DFT results

Formula, System, Theory, Remark, Initial-state ΔBE(Ga 1s) vs. the Ga mean in the defect-free film [eV], Initial-state Ga 1s core-level binding energy shift relative to the same atom in the defect-free structure [eV]
non-crystalline InGaZnO4, "Ga atom (bonded to 4 O; 3.29 Å from the defect) at an O vacancy (charge 0; the missing O was bonded to 2 In, 1 Ga and 1 Zn; nearest metals In at 1.8 Å, Zn at 1.9 Å, Ga at 2.2 Å, In at 2.7 Å and Zn at 3.2 Å)", DFT (r2SCAN), not checked against measurements; a learned potential made the glass; with the core hole its sign may differ, -0.03, 0.03
"amorphous multicomponent oxide with In, Ga and Zn cations in a mole ratio of 1:3:2", "Ga atom (bonded to 4 O; 3.47 Å from the defect) at an O vacancy (charge 0; the missing O was bonded to 3 Ga; nearest metals Ga at 1.4 Å, Ga at 1.7 Å, Ga at 2.1 Å, Ga at 3.5 Å and Ga at 3.5 Å)", DFT (r2SCAN), not checked against measurements; a learned potential made the glass; with the core hole its sign may differ, 0.19, 0.06
non-crystalline Ga2O3, "Ga atom (bonded to 4 O; 3.09 Å from the defect) at interstitial H (charge +1; as a hydroxyl; nearest metals Ga at 2.4 Å, Ga at 2.5 Å, Ga at 2.7 Å, Ga at 3.1 Å and Ga at 3.3 Å)", DFT (r2SCAN), "not checked against measurements; a learned potential made the glass; includes a lasting rearrangement of the glass; without the cell's charged background, about 0.2 eV higher per unit of positive charge; with the core hole its sign may differ", 0.09, -0.08
"amorphous multicomponent oxide with In, Ga and Zn cations in a mole ratio of 2:2:1", "Ga atom (bonded to 4 O; 3.17 Å from the defect) at interstitial H (charge -1; as H on metal; nearest metals Ga at 1.7 Å, Zn at 1.8 Å, Zn at 2.7 Å, Ga at 3.0 Å and Ga at 3.1 Å)", DFT (r2SCAN), "not checked against measurements; a learned potential made the glass; usually not the lowest form at this charge; without the cell's charged background, about 0.2 eV higher per unit of positive charge; with the core hole its sign may differ", 0.46, -0.38
amorphous Ga-Zn oxide (Ga:Zn = 5:1), "Ga atom (bonded to 4 O; 3.33 Å from the defect) at an O vacancy (charge +2; the missing O was bonded to 3 Ga and 1 Zn; nearest metals Ga at 2.1 Å, Ga at 2.3 Å, Ga at 2.8 Å, Zn at 2.9 Å and Ga at 3.1 Å)", DFT (r2SCAN), "not checked against measurements; a learned potential made the glass; includes a lasting rearrangement of the glass; without the cell's charged background, about 0.2 eV higher per unit of positive charge; with the core hole its sign may differ", 0.12, 0.17
amorphous Ga-Zn oxide (Ga:Zn = 1:5), "Ga atom (bonded to 4 O; 3.93 Å from the defect) at an O vacancy holding one H (charge +1; as H on metal; the missing O was bonded to 2 Ga and 1 Zn; nearest metals Ga at 1.7 Å, Zn at 1.8 Å, Ga at 3.0 Å, Zn at 3.5 Å and Zn at 3.5 Å)", DFT (r2SCAN), "not checked against measurements; a learned potential made the glass; includes a lasting rearrangement of the glass; without the cell's charged background, about 0.2 eV higher per unit of positive charge; with the core hole its sign may differ", 0.00, -0.23
"amorphous multicomponent oxide with In, Ga and Zn cations in a mole ratio of 3:1:1", "Ga atom (bonded to 4 O; 3.38 Å from the defect) at interstitial H (charge +1; as a hydroxyl; nearest metals In at 2.4 Å, In at 2.8 Å, Zn at 2.8 Å, In at 2.8 Å and In at 2.9 Å)", DFT (r2SCAN), "not checked against measurements; a learned potential made the glass; without the cell's charged background, about 0.2 eV higher per unit of positive charge; with the core hole its sign may differ", 0.38, 0.06
"amorphous multicomponent oxide with In, Ga and Zn cations in a mole ratio of 2:1:1", "Ga atom (bonded to 5 O; 3.73 Å from the defect) at interstitial H (charge -1; as H on metal; nearest metals Zn at 1.6 Å, In at 2.0 Å, In at 2.4 Å, Zn at 2.8 Å and Ga at 3.7 Å)", DFT (r2SCAN), "not checked against measurements; a learned potential made the glass; usually not the lowest form at this charge; includes a lasting rearrangement of the glass; without the cell's charged background, about 0.2 eV higher per unit of positive charge; with the core hole its sign may differ", -0.39, 0.05
amorphous In-Ga-Zn oxide (In:Ga:Zn = 1:2:1), "Ga atom (with a share of the trapped electrons; neighbours O at 1.86, 1.87 and 1.91 Å; nearest metal Zn at 2.70 Å; 1.61 Å from the defect) at an O vacancy (charge 0; the missing O was bonded to 2 Ga and 1 Zn; nearest metals Zn at 1.6 Å, Ga at 1.6 Å, Ga at 1.6 Å, Ga at 3.1 Å and Ga at 3.3 Å)", DFT (r2SCAN), not checked against measurements; a learned potential made the glass; with the core hole its sign may differ, 0.63, 0.33
"amorphous multicomponent oxide with In, Ga and Zn cations in a mole ratio of 1:1:2", "Ga atom (bonded to 4 O; 2.97 Å from the defect) at interstitial H (charge -1; as a hydroxyl; nearest metals In at 2.5 Å, In at 2.6 Å, In at 2.8 Å, Zn at 2.8 Å and Ga at 3.0 Å)", DFT (r2SCAN), "not checked against measurements; a learned potential made the glass; metals trap two of the electrons, and in HSE06 such forms are almost never as stable as charge +1; includes a lasting rearrangement of the glass; without the cell's charged background, about 0.2 eV higher per unit of positive charge; with the core hole its sign may differ", -0.15, -0.07
"amorphous multicomponent oxide with In, Ga and Zn cations in a mole ratio of 5:1:6", "Ga atom (bonded to 5 O; 4.00 Å from the defect) at an O vacancy holding two H (charge +2; as one H on metal and a hydroxyl; the missing O was bonded to 1 In and 3 Zn; nearest metals Zn at 1.8 Å, In at 2.0 Å, Zn at 2.4 Å, Zn at 2.4 Å and In at 3.6 Å)", DFT (r2SCAN), "not checked against measurements; a learned potential made the glass; includes a lasting rearrangement of the glass; without the cell's charged background, about 0.2 eV higher per unit of positive charge; with the core hole its sign may differ", 0.11, 0.07